crystal	symmetry	functional	remark	bulk modulus [GPa]
ScRhSnAl4	P4/mmm	PET-OMat-S (machine-learned potential)	-	93
CoRu2Fe	P4/mmm	PET-OMat-S (machine-learned potential)	-	192
SrMg5	P6/mmm	HSE12s	-	30
Ti3Cu4SiGe	P-62c	PET-OMAD-S (machine-learned potential)	-	144
Fe2Pd3Ni3	Pmmm	DFT-PBEsol	-	209
CrCoFe6	I4/mmm	DFT (LDA)	doubtful	251
Mg3CoO4	Cmmm	MACE-MPA-0 (machine-learned potential)	-	144
ordered Si0.5Sn0.5	Pnnm	DFT-PBEsol	-	63